DFT results

With HSE06-D3(BJ)//r²SCAN+rVV10, we obtain for the etch step (*O)SiF3 + HCl(g) + H2O(g) → *OH + H2O(g) + SiClF3(g) (HCl breaking the last Si-O back bond, with H2O as the proton's relay; once the site has reacted with 1 HF) on hydroxylated α-quartz SiO$_{2}$(0001) (9.7 geminal silanols/nm²) (1.44 nm² slab model) (remark: not checked against measurements; a proton is already shared or passed in the adsorbed state) an E(slab with both reactants co-adsorbed) − E(slab) − ΣE(isolated molecules) of -0.99 eV.